(102̄)-oriented La₄Si₄O₁₃ surface [P2₁, #4] | r2SCAN meta-GGA | surface energy σ: 0.91 J m-2
PdCu2Zn [P4/mmm] | r2SCAN meta-GGA | compression modulus: 160 GPa
ScNbO₄ [C2/m, #12] | DFT (PBEsol) | E_form: -3.14 eV per atom
Ca4H5(NH)(NH2) [C2/m] | r2SCAN meta-GGA | volume per atom: 11.7 Å³ per atom